compound, space group, case, functional, result
epsilon-TiH2, #139, "(001)-plane biaxial strain: +1.6%, cell clamped out of plane", vdW-DF2, "density of states within about 0.2 eV of the Fermi level 0.536 states/eV per atom; mean Fermi velocity 1.995 10⁵ m/s; energy relative to the unstrained cell 2.973 meV/atom; mean in-plane stress, positive in tension 4.090 GPa"
ScPbPCl2, #187, -, GLLB-SC, electron effective mass 1.97 m_e